DFT results

Sc3MgN [Cm] by r2SCAN → net magnetic moment μ 0.00 μ_B/atom
La2B5 [C2/c] by r2SCAN → net magnetic moment μ 0.06 μ_B/atom
SnCoFeTa [F-43m] by r2SCAN → net magnetic moment μ 0.50 μ_B/atom
FeMg2O3 [P-1] by r2SCAN+U → net magnetic moment μ 0.00 μ_B/atom